γ-MoC, (10-10) plane strained biaxially by +2% by AM05 -> DOS near E_F (about ±0.2 eV) 0.225 states/eV per atom, mean Fermi velocity ⟨v_F⟩ 5.281 10⁵ m/s
BaTlS6I (P-6m2, #187) by r2SCAN (remark: doubtful) -> DOS near E_F (about ±0.2 eV) 0.298 states/eV per atom
Cu2HfAs2 (P-3m1, #164) by HSE06 -> DOS near E_F (about ±0.2 eV) 0.097 states/eV per atom, polycrystalline shear modulus in the Voigt-Reuss-Hill approximation 53.83 GPa, Hill Young's modulus E_H 139.4 GPa, elastic constant C11 198.1 GPa, elastic constant C12 77.16 GPa, elastic constant C13 71.95 GPa
PtInSi (F-43m, #216) by vdW-DF-cx -> DOS near E_F (about ±0.2 eV) 0.342 states/eV per atom, mean Fermi velocity ⟨v_F⟩ 9.295 10⁵ m/s